Calculated properties

ZnGdPO (R-3m, rhombohedral), -0.5% uniaxial strain along [1-100]; MACE-MPA-0 (machine-learned potential); energy relative to the unstrained cell: 0.186 meV/atom; uniaxial stress, positive in tension: -0.695 GPa
ordered Cd₀.₇₅Zn₀.₂₅S₀.₅Se₀.₅ (R3m, rhombohedral), +3% biaxial strain in the (11-20) plane, other dimensions held; PET-OMat-S (machine-learned potential); energy relative to the unstrained cell: 16.12 meV/atom; mean in-plane stress, positive in tension: 3.038 GPa
Sn₂CdAu (P-3m1, trigonal), +1.5% biaxial strain in the (10-10) plane; PET-OMat-S (machine-learned potential); energy relative to the unstrained cell: 2.040 meV/atom; mean in-plane stress, positive in tension: 0.776 GPa
ordered Ge₀.₁₂₅Si₀.₈₇₅ (P-43m, cubic), -1% uniaxial strain along [111]; MACE-MPA-0 (machine-learned potential); energy relative to the unstrained cell: 1.039 meV/atom; uniaxial stress, positive in tension: -1.577 GPa
Ca2Ni6P5 (I4/mmm), -1.5% uniaxial strain along [001]; MACE-MPA-0 (machine-learned potential); energy relative to the unstrained cell: 1.456 meV/atom; uniaxial stress, positive in tension: -2.273 GPa
NbTaO₅ (Pm, monoclinic), +1.2% biaxial strain in the (001) plane; PBEsol; energy relative to the unstrained cell: 5.647 meV/atom; mean in-plane stress, positive in tension: 5.454 GPa
t-lanthanum niobate, +1.5% biaxial strain in the (001) plane; MACE-MPA-0 (machine-learned potential); energy relative to the unstrained cell: 4.235 meV/atom; mean in-plane stress, positive in tension: 3.048 GPa
MoCrMg₂O₈ (Amm2, orthorhombic), -2.25% uniaxial strain along [100], other dimensions held; LDA+U; energy relative to the unstrained cell: 1.963 meV/atom; uniaxial stress, positive in tension: -2.346 GPa